Computed values

Within r2SCAN, Zr3Fe8Zn (#160) is found to have a minimum Fe–Fe interatomic distance of 2.46 angstrom, a shortest Zr–Fe distance of 2.83 angstrom and a shortest Fe–Zn distance of 2.85 angstrom.